Computed values

When MoCl5 adsorbed on a full inhibitor layer of aniline (bound by aniline + OH* → C6H6N* + H2O; 4.9 per nm²), less one molecule per cell, on hydroxyl-covered wurtzite ZnO(0001) (bridging OH coverage 5.6 nm⁻²) (lateral cell area: 1.44 nm²) is calculated with transition-state theory on HSE06-D3(BJ)//r2SCAN+rVV10 (remark: not checked against measurements; its electronic state is in doubt; the adsorbed precursor is ionized, so this holds only at about one per cell; the polar slab has an unscreened field; with estimated vibrations), the Arrhenius activation energy of molecular desorption (400 °C) is 0.88 eV, the log10 of the rate constant of molecular desorption in s⁻¹ (250 °C) is 8.0, the log10 of the rate constant of molecular desorption in s⁻¹ (400 °C) is 10.0 and the log10 of the rate constant of molecular desorption in s⁻¹ (550 °C) is 11.1.
We ran transition-state theory on optB88-vdW//r2SCAN+rVV10 on tricarbonyl(trimethylenemethane)ruthenium adsorbed on aminated m-HfO2(001) (3.8 μ-NH2 and 3.8 μ-OH per nm²) (lateral cell area: 1.06 nm²) (remark: not checked against measurements; a lower, reacted state exists; the slab has a lower form) and found that its Arrhenius activation energy of molecular desorption (250 °C) is 0.59 eV, its log10 of the rate constant of molecular desorption in s⁻¹ (150 °C) is 10.3, its log10 of the rate constant of molecular desorption in s⁻¹ (250 °C) is 11.6, its log10 of the rate constant of molecular desorption in s⁻¹ (350 °C) is 12.5 and its log10 of the rate constant of molecular desorption in s⁻¹ (450 °C) is 13.1.
We ran transition-state theory on rev-vdW-DF2//r2SCAN+rVV10 on HfCl4 adsorbed on a full inhibitor layer of pyridine (bound by pyridine → C5H4N* + H*; 2.0 per nm²) on amorphous MoO3 with 4.1 OH/nm² (model of the native oxide on Mo) (lateral cell area: 1.46 nm²) (remark: not checked against measurements; its electronic state is in doubt; one patch of a glass that a learned potential made; with estimated vibrations) and found that its Arrhenius activation energy of molecular desorption (250 °C) is 1.82 eV, its log10 of the rate constant of molecular desorption in s⁻¹ (150 °C) is -3.9, its log10 of the rate constant of molecular desorption in s⁻¹ (250 °C) is 0.2 and its log10 of the rate constant of molecular desorption in s⁻¹ (350 °C) is 3.0.
We ran transition-state theory on optB88-vdW//r2SCAN+rVV10 on MoF6 adsorbed on a full inhibitor layer of butylphosphonic acid (bound by BuPO3H2 → PC4H10O3* + ½ H2; 5.9 per nm²), less one molecule per cell, on bare molybdenum(110) (lateral cell area: 1.54 nm²) (remark: not checked against measurements; each molecule is taken to wait as the bound ion; the adsorbed precursor is ionized, so this holds only at about one per cell; the reference layer relaxed to a lower form; with estimated vibrations) and found that its Arrhenius activation energy of molecular desorption (400 °C) is 1.85 eV, its log10 of the rate constant of molecular desorption in s⁻¹ (250 °C) is -2.5, its log10 of the rate constant of molecular desorption in s⁻¹ (400 °C) is 1.5 and its log10 of the rate constant of molecular desorption in s⁻¹ (550 °C) is 4.0.